Within revPBE, Ga2SeTe3Tl2 (Pma2) (remark: doubtful: it includes the strain energy of another functional's geometry) is found to have a heat of formation of -0.4 eV/atom. Within PBEsol, In2PSb (P3m1) ((11-20)-plane biaxial strain: +1%) is found to have an εzz (z normal to the (11-20) plane) of -0.778 %. Within revPBE, NbO8V2W (P2/m) (+2% [100] uniaxial strain) is found to have a net magnetization of 0.3 μB/atom. HfSn3O8 (C222) (on the lattice of HfTi3O8) was studied in PBEsol (remark: without LO-TO splitting), where its maximum zone-center phonon frequency (no LO-TO splitting) equals 950 cm^-1. Hf2S6Zr (C2/m) ((001)-plane biaxial strain: +1%) was studied in LDA (remark: doubtful), where its effective mass of electrons equals 0.59 m_e. B3N2P (Imm2) was studied in PET-OMat-S (machine-learned potential), where its atomic volume equals 8 Å³/atom. Within PBEsol, tetragonal YOCl (P4/nmm) is found to have a harmonic mean of the directional hole effective masses of 0.930 m_e. Within PBEsol, Hg2S3SeZn2 (P3m1) (remark: without LO-TO splitting) is found to have a maximum zone-center phonon frequency (no LO-TO splitting) of 312 cm^-1. Cu5Na3O4 (Cm) was studied in HSEsol, where its calculated energy band gap equals 2.2 eV. Within PET-OMAD-S (machine-learned potential), Li2S7SrTa2 (I4/mmm) (under an applied pressure of 8 GPa) is found to have an atomic volume of 17 Å³/atom. When CdS (hexagonal, P63mc) is measured, the bulk modulus is 61.4 GPa (single crystal, 293 K, Reuss value from single-crystal elastic constants). Within PET-OMat-S+D3(BJ) (machine-learned potential), hawleyite (cadmium sulfide) is found to have a compression modulus of 58 GPa. Cs2Na2O5Sb2 (Cm) ((010)-plane biaxial strain: +1%) was studied in MACE-MPA-0 (machine-learned potential), where its energy relative to the unstrained structure equals 0.516 meV per atom and its average in-plane stress (σxx + σyy)/2 (tensile > 0) equals 0.317 GPa.